formula  space group  case  functional  closest boron–oxygen distance, charge state +2 [Å]  displacement of B from the lattice site in charge state +2 [Å]  closest boron–oxygen distance, charge state +1 [Å]  displacement of B from the lattice site in charge state +1 [Å]  closest boron–oxygen distance, charge state 0 [Å]  displacement of B from the lattice site in charge state 0 [Å]
α-MoO3  Pnma  Mo-site B  r2SCAN+rVV10  1.39  1.86  1.34  1.54  1.45  1.00